Simulation summary

Crystal; Space group; System; Functional; Result
Ta3Mo5; Pmmm; -; DFT (PBEsol); V/N 16 Å3/atom
monoclinic tungsten titanium oxide (WTiO4); P21/c; uniaxial strain ∥ [100]: -1%; DFT (PBE); "unit-cell parameter a 5.550 Å; b 4.833 Å; lattice parameter c 5.610 Å; density ρ 7.361 g cm⁻³; average nearest-neighbor distance 1.987 Å; min. Ti–1NN distance 2.011 Å"
rhombohedral Sb4Te2Se; R-3m; -; WC; calculated band gap 0.0 eV
monoclinic lithium gallium aluminum oxide (Li2GaAlO4); C2/m; +1.5% equibiaxial strain in (010); DFT (PBEsol); "unit-cell parameter a 9.830 Å; b 2.843 Å; lattice parameter c 5.038 Å; density ρ 4.178 g cm⁻³; average nearest-neighbor distance 1.991 Å; min. Li–1NN distance 2.117 Å"